At the LDA level, a neutral vacant Cl site in zirconium trichloride [P6_3/mcm] (24-atom cell, Zr-rich growth conditions) (remark: doubtful: it includes the strain energy of another functional's geometry) shows a formation energy of 1.9 eV.
At the r2SCAN level, a neutral vacant Al site in AlW2N [P6_3/mmc] (32-site supercell, all Δμ = 0 relative to the elemental phases) shows a formation energy of 1.9 eV.
At the LDA level, a neutral vacant C site (next to 3 Mo and 1 Si) in MoSiC2 [P6_3mc] (32-site supercell, all Δμ = 0 relative to the elemental phases) (remark: doubtful: it includes the strain energy of another functional's geometry) shows a formation energy of 0.1 eV.
According to MACE-MPA-0+D3(BJ) (machine-learned potential), a neutral vacant S site (next to 1 Cd and 3 Hg) in CdZn2Hg3S3Se3 [P31m] (36-site supercell, all Δμ = 0 relative to the elemental phases) has a formation energy of 1.6 eV.
At the PET-OMat-S (machine-learned potential) level, a neutral S vacancy in a sheet of TiSSe (36-atom cell, from the pure elements) shows a formation energy of 1.7 eV.
According to PBEsol, a neutral vacant Ga site (next to 3 As and 1 P) in ordered Ga0.75Al0.25P0.75As0.25 [P3m1] (32-site supercell, all Δμ = 0 relative to the elemental phases) (remark: doubtful) has a formation energy of 3.2 eV.
According to PET-OMat-S (machine-learned potential), a neutral Pt vacancy (next to 1 S and 5 Se) in Pt3S2Se4 [C2/m] (27-atom cell, from the pure elements) (remark: doubtful: it includes the strain energy of another functional's geometry) has a formation energy of 2.6 eV.
At the PBEsol+D3(BJ) level, a neutral Al interstitial in GaAl5P6 [Pm] (24-atom cell, from the pure elements) (remark: doubtful: it includes the strain energy of another functional's geometry) shows a formation energy of 3.0 eV.
According to PBE, a neutral vacant Ge site (site 3 of 3) in SnSi3CGe3 [R3m] (32-site supercell, all Δμ = 0 relative to the elemental phases) has a formation energy of 2.7 eV.
According to LDA, a neutral Si antisite on the Ge site in zinc-blende Si0.5Ge0.5 (54-atom cell, Ge-rich growth conditions) (remark: doubtful: it includes the strain energy of another functional's geometry) has a formation energy of -0.1 eV.
According to PBEsol, a neutral Pt antisite on the Ge site (site 2 of 3) in ordered PtGe0.375Si0.625 [Cm] (32-site supercell, all Δμ = 0 relative to the elemental phases) has a formation energy of 0.7 eV.
At the MACE-MPA-0+D3(BJ) (machine-learned potential) level, a neutral vacant Ga site in ordered Ga0.5Al0.5As0.5Sb0.5 [R3m] (+0.8% biaxial strain in the (0001) plane of the ordered structure, 28-atom supercell, referenced to the pure elements) shows a formation energy of 1.9 eV.